First-principles data

Task: estimate the harmonic transition-state theory on RPBE//rev-vdW-DF2 result for the decomposition of surface-bound SiHF to surface-bound SiH and fluorine adatom on Mo(110).
Answer: log10 k_fwd (s⁻¹) at 200 °C 1.8, log10 k_fwd (s⁻¹) at 300 °C 3.7, log10 k_fwd (s⁻¹) at 400 °C 5.0 and log10 kb (s⁻¹ per site, unit coverages) at 300 °C 6.5

Task: estimate the harmonic transition-state theory on RPBE//rev-vdW-DF2 result for the reaction CH3CH2OH* → CH3CHOH* + H* on Ru(0001) precovered with 1.9 (EtCp) per nm² (1.59 nm² cell) (remark: the reactant is unbound in this method, so this means little).
Answer: log10 k_fwd (s⁻¹) at 200 °C 1.8, log10 k_fwd (s⁻¹) at 300 °C 3.7 and log10 k_fwd (s⁻¹) at 400 °C 5.1